Calculated properties

crystal	space group	theory	absorption cross section per unit volume of a small sphere in water from 400 to 700 nm [μm²/μm³]	absorption cross section per unit volume of a small sphere in water from 700 to 1350 nm [μm²/μm³]
Ir₂RhMo	#38	r2SCAN	5.7	3.0